Calculated properties

orthorhombic La<sub>2</sub>In<sub>3</sub>Si (space group Pmm2)
functional: DFT-r2SCAN
ρ × λ (worst axis): 32.2 ×10⁻¹⁶ Ω m²